Calculated properties

We ran transition-state theory with Eckart tunneling on PW6B95-D3(BJ)//ωB97X-D3(BJ) on the gas-phase protolysis Ti(N(CH3)2)4 + CH3CH(CH3)OH → Ti(CH3CH(CH3)O)(N(CH3)2)3 + HN(CH3)2 (remark: the same calculation in ωB97M-V missed its lab check on rates; overstated, as the saddle lies below the reactants) and found that its log₁₀ of the second-order rate constant (cm³ molecule⁻¹ s⁻¹) in the infinite-pressure limit at 100 °C is -16.0, its log₁₀ of the second-order rate constant (cm³ molecule⁻¹ s⁻¹) in the infinite-pressure limit at 200 °C is -16.1, its log₁₀ of the second-order rate constant (cm³ molecule⁻¹ s⁻¹) in the infinite-pressure limit at 300 °C is -16.1 and its log₁₀ of the second-order rate constant (cm³ molecule⁻¹ s⁻¹) in the infinite-pressure limit at 400 °C is -16.1.

We ran TASK on r2SCAN geometries on GaP (F-43m) with 6.25% of the Ga atoms replaced by Cd (1.5×10²¹ cm⁻³) (periodic charge-neutral doping, pristine r2SCAN lattice constants, SOC not included) (remark: not checked against measurements) and found that its impurity potential seen by holes 0.29 eV from E_V at a crystal momentum transfer of 0.81 Å⁻¹ (rms matrix element × V_cell) is 100 eV Å³.

We ran HSE06 on r2SCAN geometries on an O atom (bonded to 2 In and 1 Ga; to 2 In and 2 Ga without the defect; 2.94 Å from the defect) at interstitial H (charge -1; as a hydroxyl; nearest metals Ga at 2.5 Å, In at 2.7 Å, Ga at 2.7 Å, In at 2.9 Å and Ga at 3.1 Å) in amorphous indium gallium zinc oxide with an atomic ratio of In:Ga:Zn = 3:1:1 (remark: such values missed their lab check; a learned potential made the glass; it may ionize in a larger cell; metals trap two of the electrons, and in HSE06 such forms are almost never as stable as charge +1; includes a lasting rearrangement of the glass) and found that its C_Q(¹⁷O) is 3.62 MHz.

When a gallium-on-arsenic antisite paired with a hydrogen interstitial in zinc-blende GaAs (spin-1/2 center with charge 0, near-Cs symmetry) is calculated with DD-PBE0 on HSE06 geometries, the sum of As atomic spin populations is 0.42 electrons, the sum of Ga atomic spin populations is 0.54 electrons and the sum of H atomic spin populations is 0.04 electrons.

When the gas-phase insertion Al(CH3)2Cl + GeH2 → Al(GeH2CH3)(CH3)Cl is calculated with collision theory for hard spheres 5 Å across (remark: not checked against measurements; no saddle was found, and the real rate may be far lower; may be far slower at low pressure), the log10 of an upper limit on the rate constant (cm³ molecule⁻¹ s⁻¹) at 100 °C in the high-pressure limit is -9.5, the log10 of an upper limit on the rate constant (cm³ molecule⁻¹ s⁻¹) at 200 °C in the high-pressure limit is -9.4, the log10 of an upper limit on the rate constant (cm³ molecule⁻¹ s⁻¹) at 300 °C in the high-pressure limit is -9.4 and the log10 of an upper limit on the rate constant (cm³ molecule⁻¹ s⁻¹) at 400 °C in the high-pressure limit is -9.3.

We ran rev-vdW-DF2 on the reaction RhCp(CO)2* → Rh(CO)2* + (Cp)* on Rh(211) precovered with 11.2 H per nm² (1.78 nm² cell) (remark: this method missed its lab check on clean surfaces' barriers; only an estimate, as no saddle converged) and found that its transition-state energy referenced to the vapour-phase reactant is -3.02 eV.

When an H atom (neighbours In at 1.84 Å (which has 5 O), In at 1.96 Å (5 O); nearest O at 2.72 and 2.77 Å) at interstitial H (charge -1; as H on metal; nearest metals In at 1.8 Å, In at 2.0 Å, Zn at 2.9 Å, Zn at 3.1 Å and In at 3.4 Å) in amorphous In-Zn-O with In:Zn = 2:1 is calculated with r²SCAN (remark: such values missed their lab check, which had only other elements; a learned potential made the glass; usually not the lowest form at this charge), the ²H quadrupolar coupling constant (C_Q) is 0.067 MHz and the quadrupolar asymmetry is 0.07.

We ran transition-state theory with Eckart tunneling on r2SCAN-D4//ωB97X-D3(BJ) on the gas-phase abstraction Ir(Me-amd)(CO)2 + H → Ir(CH3NC(CH2)NCH3)(CO)2 + H2 (Me-amd: N,N'-dimethylacetamidinate) (remark: not checked against measurements; the pair may be trapped as a complex) and found that its log₁₀ of the second-order rate constant (cm³ molecule⁻¹ s⁻¹) in the infinite-pressure limit at 100 °C is -11.4, its log₁₀ of the second-order rate constant (cm³ molecule⁻¹ s⁻¹) in the infinite-pressure limit at 200 °C is -11.3, its log₁₀ of the second-order rate constant (cm³ molecule⁻¹ s⁻¹) in the infinite-pressure limit at 300 °C is -11.2 and its log₁₀ of the second-order rate constant (cm³ molecule⁻¹ s⁻¹) in the infinite-pressure limit at 400 °C is -11.1.

When an O atom (bonded to 1 In, 2 Ga and 1 Zn; 2.96 Å from the defect) at an O vacancy holding one H (charge +1; as H on metal; the missing O was bonded to 1 In and 2 Ga; nearest metals Ga at 1.8 Å, Ga at 1.9 Å, In at 2.4 Å, Ga at 3.2 Å and Ga at 3.5 Å) in amorphous indium gallium zinc oxide with an atomic ratio of In:Ga:Zn = 1:4:1 is calculated with HSE06 on r2SCAN geometries (remark: such values missed their lab check; a learned potential made the glass), the C_Q(¹⁷O) is -4.50 MHz.

When a C atom (bonded to H, 2 C and Ru; one of 5 alike) of intact adsorbed (benzene)(1,3-cyclohexadiene)ruthenium on pristine Ru(0001) (surface coverage 0.99 nm⁻²) is calculated with PBEsol ΔSCF on r2SCAN+rVV10 geometries (remark: not checked against measurements; partly dissociated, with a bond stretched by over 18%), the core-level C 1s binding-energy shift (relative to C bonded to H, 2 C and Ru in gaseous Ru(C6H6)(chd), a weighted mean over 10 such atoms, after adding the adsorbate-free surface's work function) is -0.73 eV.

We ran HSE06 on r2SCAN+rVV10 geometries on Cd-doped rocksalt ZnS with 50% of the cation sites substituted (zero external stress, random alloy modelled by one Zn24Cd24S48 SQS) (remark: not checked against measurements) and found that its highest occupied level relative to that of the wurtzite phase, aligned at the anions is 0.14 eV and its lowest unoccupied level relative to that of the wurtzite phase, aligned at the anions is -0.51 eV.

We ran r2SCAN+rVV10 on a surface O atom (bonded to Si, and to Al of the adsorbate; accepting 2 H bonds from N; 0.1 Å below the adsorbate-free surface's top heavy atom) beside intact adsorbed AlCl3 on β-Si3N4(0001) with 6.0 OH and 6.0 NH per nm² (coverage 0.67 per nm²) (remark: the surface is metastable, as it has a lower form; a bond of the surface opens) and found that its O–Si bond length is 1.61 angstrom, its O–Al bond length to the adsorbate is 1.75 angstrom and its minimum H···A hydrogen-bond distance with this atom as acceptor A and N as donor is 1.77 angstrom.

When the ligand transfer F* + SiBr4 → Br* + SiFBr3, which hands Br to a top Zr atom (originally bonded to 6 F) on ZrF4(-111) in the β phase (1.80 nm^2 surface supercell) is calculated with r2SCAN+rVV10, the d(Br–Zr) of the new bond in the product is 2.48 angstrom.

We ran PBEsol on r2SCAN geometries on Li at an Ni site in a-Ni50Zr50 (averaged over sites) (remark: the same calculation in r2SCAN missed its lab check; a learned potential made the glass; only 1 site gave a value; sites were chosen for an easy hop of the host's atom) and found that its activation energy of the vacancy hop relative to that of Ni itself (difference in barriers minus vacancy binding) is -0.31 eV.

We ran HSE06 ΔSCF on r2SCAN+rVV10 geometries on an O atom (in C5H5MgO3; bonded to C and O; accepting an H bond from O; one of 2 alike) of the adsorbed product of the step O-Mg(C5H5)* + O3 → O-Mg(C5H5O3)* (earlier: MgCp2 binds at O-H and loses Cp as CpH) on α-cristobalite SiO2(101) with 4.9 single silanols per nm² (coverage 0.61 per nm²) (remark: not checked against measurements; the product may have lower forms; less sure, as electrons probably drifted into a level that the hole pulls down) and found that its O 1s binding energy minus that of O bonded to O in gaseous O3 is -3.30 eV.

When the reaction Si3H8* → SiH3SiHSiH3* + H* on Si-terminated MnP-type RhSi(011) (axes b < a < c) precovered with 4.4 CH2CHCH2 per nm² (cell cross-section 1.58 nm^2) is calculated with harmonic transition-state theory on rev-vdW-DF2 (remark: this method missed its lab check on clean surfaces' barriers; the layer rearranges into a higher form than its reference, and a lower one may exist; a pose with a barely broken bond is lower; an adsorbed state may be short-lived; the saddle has no imaginary mode on a rigid slab; the barrier may be too low, as DFT didn't follow the whole path), the log10 k_b (s⁻¹ per site, unit coverages) at 300 °C is -0.3.